Simulation summary

| compound | case | method | remark | quadrupole coupling C_Q of ⁶⁷Zn [MHz] |
|---|---|---|---|---|
| amorphous InGaZnO4 of low density (5.24 g/cm³) | Zn atom (bonded to 4 O; 3.59 Å from the defect) at interstitial H (charge -1; as H on metal; nearest metals Zn at 1.6 Å, Zn at 1.7 Å, Ga at 2.7 Å, Zn at 3.1 Å and In at 3.1 Å) | HSE06 on r2SCAN geometries | such values missed their lab check; a learned potential made the glass; usually not the lowest form at this charge | 18.6 |